Computed values

formula  symmetry  method  wavelength (dip in reflectance) [nm]  reflectance (dip in reflectance) [%]
CoAl2  P4/mmm  r2SCAN meta-GGA  590  29